Ca2ZrSnN4 (P2/m) / vdW-DF-cx / K_0: 161 GPa
RuCu8 (I4/mmm) / MACE-MPA-0 (machine-learned potential) / volume per atom: 12.3 A^3/atom
Sc2ZnIn (P4/mmm) / SevenNet-l3i5 (machine-learned potential) / volume per atom: 20.8 A^3/atom
BaRhZn2 (R-3m) / PBEsol / lowest zone-centre optic mode frequency (negative when imaginary): 49.50 cm-1
V2MoAu (P4/mmm) / PBEsol / elastic constant C13: 162.5 GPa / elastic constant C33: 295.1 GPa / elastic constant C44: 72.02 GPa / polycrystalline Poisson's ratio ν (Hill average): 0.350 / longitudinal sound velocity v_l (polycrystalline): 5.242 km s⁻¹ / isotropic aggregate V_S: 2.520 km s⁻¹
ordered Ba0.75Ca0.25Se (Cmmm) / PBEsol / E_form: -2.02 eV per atom
VPd3 (Pm-3m), +2.4% biaxial strain in the (111) plane, other dimensions held / HSE06 (remark: not the ground state; without LO-TO splitting) / top zone-centre optical mode: 185 cm-1
TiIr (Cmmm), ε_biax = +1.5% in the (001) plane, all other strains zero / vdW-DF-C09 / average DOS within approximately ±0.2 eV of the Fermi level: 0.788 states/eV per atom / average electron speed at the Fermi level: 3.573 10⁵ m/s / elastic strain energy: 11.83 meV per atom / average in-plane stress (tensile positive): 8.363 GPa
TaNbC2 (P-6m2) / PBEsol / average DOS within approximately ±0.2 eV of the Fermi level: 0.424 states/eV per atom / average electron speed at the Fermi level: 6.315 10⁵ m/s / direction-averaged Drude plasma frequency: 6.379 eV / intraband plasma frequency ω_p (E ∥ ab): 5.574 eV / intraband plasma frequency ω_p (E ∥ c): 7.740 eV / ρ × λ (directional average): 8.516 10⁻¹⁶ Ω m²
Ga5AlN2As4 (P3m1) / LDA (remark: doubtful: it includes the strain energy of another functional's geometry) / E_form: -0.18 eV per atom
Nb2Sn (Cmmm) / SG4 / average DOS within approximately ±0.2 eV of the Fermi level: 0.602 states/eV per atom
Mg2CdTeSe2 (Cc) / HSE06 / computed bandgap energy: 2.60 eV
MgSnO3 (P21/m), -2.4% uniaxial strain along [010] / PBEsol (remark: without LO-TO splitting) / top zone-centre optical mode: 702 cm-1
YAu4Ag2 (I4/mmm) / PET-MAD-S 1.6 (machine-learned potential) / elastic constant C44: 15.51 GPa / polycrystalline Poisson's ratio ν (Hill average): 0.392 / longitudinal sound velocity v_l (polycrystalline): 3.277 km s⁻¹ / isotropic aggregate V_S: 1.379 km s⁻¹ / θ_D^el: 172.6 K
Y2HfN2 (C2/m) / rVV10 / volume per atom: 17.0 A^3/atom
Cd5S2Te3 (I-4m2) / r²SCAN / volume per atom: 31.0 A^3/atom
LaYCN2O2 (P3m1) / r²SCAN / volume per atom: 15.3 A^3/atom
Y2NiZn (Fm-3m) / PBEsol / computed bandgap energy: 0.00 eV
Mo3Rh2Pt (P4/mmm) / SevenNet-0 (machine-learned potential) (remark: without LO-TO splitting) / top zone-centre optical mode: 207 cm-1
Ag2GaBTe2Se2 (C2) / r²SCAN / volume per atom: 24.6 A^3/atom
Ag2Tl (Cm), on the lattice of Ag2Al / r2SCAN+D4 / average DOS within approximately ±0.2 eV of the Fermi level: 0.251 states/eV per atom
KGaSSe (R3m) / r2SCAN+D3(BJ) / volume per atom: 22.4 A^3/atom
In2GaBP3Sb (Amm2) / r²SCAN (remark: doubtful) / electron effective mass m*: 0.21 m_e
Ta2NbIr (Fm-3m) / mBEEF / average DOS within approximately ±0.2 eV of the Fermi level: 0.411 states/eV per atom / average electron speed at the Fermi level: 3.819 10⁵ m/s